[r²SCAN on HSE06 geometries] AlN, N_i–H_i complex, charge -1, spin 1/2, about Cs symmetry, nucleus: Al with 5 N at 1.92 to 1.99 Å, 1.94 Å from the atom with the most spin, mean of 2 alike (remark: this charge is never the stable one): ²⁷Al quadrupolar coupling constant = 3.91 MHz, site spin magnetisation (Voronoi-cell integration) = 0.003 electrons
[HSE06 hybrid DFT] alpha-Al2O3 [R-3c], C on O's site next to a vacancy of O, charge +1, spin 1/2, about C1 symmetry, nucleus: Al with 5 O at 1.88 to 2.02 Å and 1 C at 1.99 Å, 1.99 Å from the atom with the most spin: ²⁷Al quadrupolar coupling constant = -6.88 MHz, electric field gradient asymmetry parameter = 0.36, site spin magnetisation (Voronoi-cell integration) = 0.032 electrons, integrated s spin density inside the atomic PAW sphere = 0.004 electrons, net p-electron spin within the atom's projector augmented-wave sphere = 0.008 electrons, d contribution to the site's PAW-sphere spin magnetisation = 0.006 electrons